Calculated properties

Formula  Symmetry  Case  Theory  Remark  Substitution energy E_sub [eV]
niobium silicide Nb10Si7  No. 162  Ga_Si center (6-fold site), on 1 of 14 sublattice sites  DFT (PBEsol)  -  0.98
cubic double perovskite Sr2AlTaO6  -  Mn_Al center, on 1 of 4 sublattice sites  DFT-LDA  doubtful: it includes the strain energy of another functional's geometry  4.63
TiSnTaSe6  P3m1  Al substituting for Sn, 1 in 4  DFT-LDA  doubtful: it includes the strain energy of another functional's geometry  -1.42
La2AsSe  No. 59  Ge_As center, on 1 of 8 sublattice sites  DFT (PBEsol)  -  1.44